Task: estimate the rev-vdW-DF2 result for AlClI$_{3}$* on Al-terminated θ-CuAl$_{2}$(001) (remark: an adsorbate has partly split; some starts fell apart, so it may be short-lived).
Answer: shortest bond from adsorbate Al to surface Al 2.62 Å, shortest bond from adsorbate Cl to surface Al 2.30 Å, shortest bond from adsorbate I to surface Al 2.67 Å, Al-Cl bond length within the adsorbate 2.44 Å and longest Al-I bond length within the adsorbate 3.12 Å

Task: estimate the rev-vdW-DF2 result for Al(C2H5)F2 adsorbed on Al-terminated γ-TiAl(110).
Answer: shortest bond from adsorbate Al to surface Al 2.81 Å, shortest bond from adsorbate Al to surface Ti 2.86 Å, shortest bond from adsorbate F to surface Al 1.87 Å, Al-C bond length within the adsorbate 1.97 Å, C-C bond length within the adsorbate 1.53 Å and Al-F bond length within the adsorbate 1.86 Å

Task: estimate the rev-vdW-DF2 result for AlBr$_{2}$I/Al$_{3}$Sc(111) with mixed Al/Sc termination (remark: some starts fell apart, so it may be short-lived).
Answer: shortest bond from adsorbate Al to surface Al 2.61 Å, shortest bond from adsorbate Al to surface Sc 3.12 Å, shortest bond from adsorbate Br to surface Sc 2.81 Å, shortest bond from adsorbate I to surface Sc 3.07 Å, shortest bond from adsorbate I to surface Al 3.24 Å and longest Al-Br bond length within the adsorbate 2.41 Å